Calculated properties

With r2SCAN+rVV10, we obtain for Bi2Mg (R3m) (treated as non-magnetic) a calculated bandgap of 0.0 eV.
With HSE06 hybrid DFT, we obtain for AsP7 (R3) a calculated bandgap of 1.4 eV.
With HSE06+D3, we obtain for SF7B (P213) a calculated bandgap of 7.8 eV.
Experiment gives HgSe (F-43m) a band gap of 0.0 eV (zero-gap material). Calculations on wurtzite HgSe (treated as non-magnetic) with HSE06+D3 yield a calculated bandgap of 0.0 eV.
With HSE06 hybrid DFT, we obtain for TaCaSbO6 (P2/c) a calculated bandgap of 5.5 eV.
With HSE06 hybrid DFT, we obtain for CdZnTeS (R3m) a calculated bandgap of 1.5 eV.
With HSE06 hybrid DFT, we obtain for PdNa2H4 (Cmce) a calculated bandgap of 1.0 eV.
With HSE06 hybrid DFT, we obtain for BeGeP2 (Pmma) a calculated bandgap of 0.2 eV.